With PBE, we obtain for Al1 Ga1 In2 N4 (space group Cm, #8) (remark: without LO-TO splitting) an ω$_{max}$(Γ) of 665 cm-1.
With PBE, we obtain for As1 Ga4 P2 Sb1 (space group P-42m, #111) (remark: without LO-TO splitting) an ω$_{max}$(Γ) of 318 cm-1.
With LDA, we obtain for 1T-SnSe2 (space group P-3m1) (remark: without LO-TO splitting) an ω$_{max}$(Γ) of 243 cm-1.
Calculations on Au1 La1 (space group Cmcm, #63) (-1% biaxial strain in the (001) plane) with PBEsol (remark: without LO-TO splitting) yield an ω$_{max}$(Γ) of 126 cm-1.
Calculations on Ba2 Mn1 O6 V1 (space group Pmm2, #25) with PET-OMat-S (machine-learned potential) (remark: without LO-TO splitting) yield an ω$_{max}$(Γ) of 702 cm-1.
With PBEsol, we obtain for ordered Al$_{0.5}$Ga$_{0.5}$N (space group P3m1, #156) (remark: without LO-TO splitting) an ω$_{max}$(Γ) of 699 cm-1.
Calculations on Cl6 Cs2 Cu1 In1 (space group P-3m1, #164) with PBEsol (remark: without LO-TO splitting) yield an ω$_{max}$(Γ) of 268 cm-1.
With r2SCAN, we obtain for N1 Zr1 (space group P6$_{3}$/mmc, #194) (on the lattice of NbN) (remark: without LO-TO splitting) an ω$_{max}$(Γ) of 657 cm-1.
Calculations on Ba1 Br2 (space group Fm-3m, #225) (on the lattice of BaCl2) with PBEsol (remark: without LO-TO splitting) yield an ω$_{max}$(Γ) of 137 cm-1.
With PBEsol, we obtain for TlAlSSe (space group R3m) (+0.75% biaxial strain in the (0001) plane) (remark: without LO-TO splitting) an ω$_{max}$(Γ) of 355 cm-1.
Calculations on ordered GaP$_{0.5}$As$_{0.5}$ (space group P-4m2, #115) (+1% biaxial strain in the (100) plane, other dimensions held) with r2SCAN (remark: without LO-TO splitting) yield an ω$_{max}$(Γ) of 359 cm-1.
With MACE-MPA-0 (machine-learned potential), we obtain for C1 Ga2 S1 (space group R3m, #160) (remark: without LO-TO splitting) an ω$_{max}$(Γ) of 457 cm-1.
With r2SCAN, we obtain for Cu1 Mg1 (space group Pm-3m, #221) (+2.25% shear strain between [001] and [110]) (remark: without LO-TO splitting) an ω$_{max}$(Γ) of 253 cm-1.
Calculations on Ag2 Mg3 Te4 (space group P-43m, #215) with PBE+D3(BJ) (remark: without LO-TO splitting) yield an ω$_{max}$(Γ) of 271 cm-1.
With SevenNet-l3i5 (machine-learned potential), we obtain for As3 Au1 In3 P1 (space group Amm2, #38) (remark: without LO-TO splitting) an ω$_{max}$(Γ) of 286 cm-1.
Calculations on 15R-SiC with PBE (remark: without LO-TO splitting) yield an ω$_{max}$(Γ) of 911 cm-1. Measurements on SiC (R3m) find a highest zone-centre phonon of 965 cm⁻¹ (15R, Raman).
With PBEsol+U, we obtain for O4 Si1 Ti1 (space group Cmmm, #65) (remark: without LO-TO splitting) an ω$_{max}$(Γ) of 850 cm-1.
With r2SCAN, we obtain for Se3 W1 (space group Pm-3m, #221) (remark: without LO-TO splitting) an ω$_{max}$(Γ) of 229 cm-1.
With PET-OMAD-S (machine-learned potential), we obtain for a sheet of TaS2 (remark: without LO-TO splitting) an ω$_{max}$(Γ) of 384 cm-1.
With SevenNet-0 (machine-learned potential), we obtain for Nb1 Si6 W2 (space group Fmmm, #69) (remark: without LO-TO splitting) an ω$_{max}$(Γ) of 340 cm-1.
With GFN1-xTB (tight binding), we obtain for ε-Ti$_{2}$N (remark: without LO-TO splitting) an ω$_{max}$(Γ) of 358 cm-1.
With SevenNet-l3i5 (machine-learned potential), we obtain for Y2ScGaN4 (space group I4/mmm) (remark: without LO-TO splitting) an ω$_{max}$(Γ) of 555 cm-1.
With SCC-DFTB+LJ (tight binding), we obtain for a nanosheet of C (-0.8% biaxial strain in its plane) (remark: without LO-TO splitting) an ω$_{max}$(Γ) of 1837 cm-1.
Calculations on ordered In$_{0.25}$Al$_{0.75}$N (space group P3m1, #156) with PBEsol (remark: without LO-TO splitting) yield an ω$_{max}$(Γ) of 807 cm-1.